First-principles data

ωB97M-V/C-PCM//B3LYP-D4 gives the breaking of the silicon-silicon bond in SiH$_{2}$(SiH$_{3}$)-SiH$_{3}$ (a molecular model of silicon) by HF under aqueous conditions (3 further explicit waters, etchant at 1 mol/L, direct path with no adduct) (remark: this method missed its lab check) a Gibbs energy of the reactant complex relative to the separated reactants (25 °C) of 35.2 kJ/mol, a Gibbs energy of the transition state relative to the separated reactants (Si-F forms, Si-Si breaks and 3 H transfers, 25 °C) of 113.1 kJ/mol and a Gibbs energy of the product complex relative to the separated reactants (25 °C) of -47.4 kJ/mol.
PBE0-D3(BJ)/SMD//B3LYP-D4 gives Si nitride Si-N bond cleavage by HF + H$_{3}$O⁺ (Si(NH$_{2}$)$_{3}$-N(SiH$_{3}$)$_{2}$ cluster, water as solvent) (3 further explicit waters, etchant at 1 mol/L, its parts already together, associative path) (remark: this method missed its lab check) a Gibbs energy of the reactant complex relative to the separated reactants (25 °C) of -31.7 kJ/mol, a Gibbs energy of the first transition state relative to the separated reactants (Si-O forms, 25 °C) of -22.2 kJ/mol, a Gibbs energy of the first intermediate relative to the separated reactants (adduct, 25 °C) of -40.8 kJ/mol, a Gibbs energy of the second intermediate relative to the separated reactants (adduct, 25 °C) of -91.9 kJ/mol, a Gibbs energy of the third intermediate relative to the separated reactants (adduct, 25 °C) of -87.3 kJ/mol and a Gibbs energy of the fourth transition state relative to the separated reactants (Si-F forms, 25 °C) of -55.4 kJ/mol.
LC-ωPBE-D3(BJ)/SMD//B3LYP-D4 predicts that the aqueous cleavage of the Si-O bond of Si(CH(CH3)2)(OH)2-OSiH3 (a cluster model of a low-k film or a silane's monolayer) by acid hydrolysis with H3O⁺ (3 further explicit waters, etchant at 1 mol/L, associative path) (remark: this method missed its lab check; probably too high, as the hydronium must stay beside the bond) has a Gibbs energy of the reactant complex relative to the separated reactants (25 °C) of 34.5 kJ/mol, a Gibbs energy of the intermediate relative to the separated reactants (adduct, 25 °C) of 97.0 kJ/mol and a Gibbs energy of the product complex relative to the separated reactants (25 °C) of 50.2 kJ/mol.
r2SCAN-D4/SMD//B3LYP-D4 predicts that the aqueous oxidation of the Si-H bond of Si(OSiH3)3-H (a cluster model of silicon's native oxide) by HOCl (3 further explicit waters, etchant at 1 mol/L, multistep oxidation) (remark: this method missed its lab check) has a Gibbs energy of the reactant complex relative to the separated reactants (25 °C) of 34.6 kJ/mol, a Gibbs energy of the intermediate relative to the separated reactants (adduct, 25 °C) of 62.5 kJ/mol, a Gibbs energy of the second transition state relative to the separated reactants (H-O forms, Si-H breaks and O-Cl breaks, 25 °C) of 68.9 kJ/mol and a Gibbs energy of the product complex relative to the separated reactants (25 °C) of -366.8 kJ/mol.
r2SCAN-D4/SMD//B3LYP-D4 predicts that Si(CH$_{3}$)(OH)$_{2}$–OSiH$_{3}$ + OH⁻(aq) (Si–O cleavage, low-k SiCOH cluster model) (3 further explicit waters, etchant at 1 mol/L, associative path) (remark: this method missed its lab check) has a Gibbs energy of the reactant complex relative to the separated reactants (25 °C) of -17.3 kJ/mol, a Gibbs energy of the first transition state relative to the separated reactants (Si-O forms, 25 °C) of 45.8 kJ/mol, a Gibbs energy of the intermediate relative to the separated reactants (adduct, 25 °C) of 27.2 kJ/mol, a Gibbs energy of the second transition state relative to the separated reactants (Si-O breaks, 25 °C) of 37.3 kJ/mol and a Gibbs energy of the product complex relative to the separated reactants (25 °C) of -22.2 kJ/mol.
DLPNO-CCSD(T)/CBS//B3LYP-D4 plus ωB97M-V/SMD solvation gives HF-induced rupture of the Si–Si bond in the model silicon cluster Si(OH)$_{3}$-SiH$_{3}$ in water with HCl present (3 further explicit waters, etchant at 1 mol/L, its parts already together, associative path) (remark: this method missed its lab check) a Gibbs energy of the reactant complex relative to the separated reactants (25 °C) of 16.0 kJ/mol, a Gibbs energy of the first transition state relative to the separated reactants (Si-F forms and H transfer, 25 °C) of 64.6 kJ/mol, a Gibbs energy of the intermediate relative to the separated reactants (adduct, 25 °C) of 48.2 kJ/mol, a Gibbs energy of the second transition state relative to the separated reactants (Si-Si breaks and 2 H transfers, 25 °C) of 93.9 kJ/mol and a Gibbs energy of the product complex relative to the separated reactants (25 °C) of -124.3 kJ/mol.
r2SCAN-D4/SMD//B3LYP-D4 predicts that aqueous-phase scission of the yttrium–oxygen bond in YF$_{2}$(H$_{2}$O)-OY(OH)$_{2}$(H$_{2}$O) (a molecular model for Y$_{2}$O$_{3}$) by the HF$_{2}$⁻ ion (3 further explicit waters, etchant at 1 mol/L, a path on which the metal first binds the new group) (remark: this method missed its lab check; includes the metal's uptake of water; the metal may hold too few waters; forms with a further bridge, which can be much lower, were left out) has a Gibbs energy of the reactant complex relative to the separated reactants (25 °C) of -95.2 kJ/mol, a Gibbs energy of the first transition state relative to the separated reactants (Y-F forms, 25 °C) of -70.8 kJ/mol, a Gibbs energy of the first intermediate relative to the separated reactants (with the bond whole and a new group other than water on the metal, 25 °C) of -127.7 kJ/mol, a Gibbs energy of the second transition state relative to the separated reactants (Y-F forms, 25 °C) of -94.2 kJ/mol, a Gibbs energy of the second intermediate relative to the separated reactants (with the bond whole and a new group other than water on the metal, 25 °C) of -138.7 kJ/mol and a Gibbs energy of the product complex relative to the separated reactants (25 °C) of -102.9 kJ/mol.
PBE0-D3(BJ)/SMD//B3LYP-D4 gives the aqueous cleavage of the Ti-N bond of Ti(NH2)3-NHTi(NH2)3 (a cluster model of a nitrogen-rich nitride of Ti) by HCl (3 further explicit waters, etchant at 1 mol/L, its parts already together, direct path with no adduct) (remark: this method missed its lab check; includes the metal's uptake of water; the metal may hold too few waters; forms with a further bridge, which can be much lower, were left out) a Gibbs energy of the reactant complex relative to the separated reactants (25 °C) of -277.1 kJ/mol, a Gibbs energy of the transition state relative to the separated reactants (Ti-Cl forms and Ti-N breaks, 25 °C) of -228.0 kJ/mol and a Gibbs energy of the product complex relative to the separated reactants (25 °C) of -270.4 kJ/mol.